Task: estimate the HSE06 result for interstitial nitrogen in β-silicon nitride (charge 0, spin 1/2, about Cs symmetry, nucleus: N with 1 N at 1.31 Å and 2 Si at 1.70 to 1.75 Å, part of the defect, 1.31 Å from the atom with the most spin).
Answer: isotropic ¹⁴N hyperfine coupling a 12.8 MHz, axial ¹⁴N hyperfine coupling b (A∥ = a + 2b) 20.9 MHz, net spin on the atom (in its Voronoi cell) 0.382 electrons, net s spin on the atom (in its PAW sphere) 0.009 electrons and net p spin on the atom (in its PAW sphere) 0.250 electrons